We ran DFT (PBEsol) on Ru at the fcc Cu Σ7 (321)[-111] symmetric tilt GB (one segregated atom for every 0.96 nm² of boundary) (remark: only its sign in r2SCAN was checked against measurements) and found that its change in ideal work of separation per segregant atom, Rice-Wang thermodynamic model, segregant at its most favourable site on either fracture surface (negative if embrittling) is 0.11 eV. We ran RPBE on Ge at the Σ3 (110) twist grain boundary in bcc Mo (one solute atom per 0.84 nm²) (remark: only its sign in r2SCAN was checked against measurements) and found that its change in ideal work of separation per segregant atom, Rice-Wang thermodynamic model, segregant at its most favourable site on either fracture surface (negative if embrittling) is -1.38 eV. We ran DFT (r2SCAN) on Ti substituting for Si at the coincidence interface of tetragonal MoSi2(110) with Ti-terminated TiN(111) (solute coverage 1 atom per 0.71 nm², 4:9 coincidence cell, 0.1° rotation, TiN strained 0.9% and 0.6%) (remark: this method missed its lab check; an idealized interface, with no sites tried inside the TiN; the conductor would break within itself first) and found that its Rice-Wang change in cleavage work per impurity atom (negative when embrittling), impurity left on the MoSi2 side of the cleaved interface is -0.86 eV and its W_sep(segregated) − W_sep(clean) per unit area, solute on the MoSi2 fracture surface is -0.19 J/m2. When aluminum solute at the Σ3[1-10](112) symmetrical tilt grain boundary in body-centered cubic tungsten (one segregated atom for every 0.74 nm² of boundary) is calculated with RPBE (remark: only its sign in r2SCAN was checked against measurements), the change in ideal work of separation per segregant atom, Rice-Wang thermodynamic model, segregant at its most favourable site on either fracture surface (negative if embrittling) is -1.11 eV.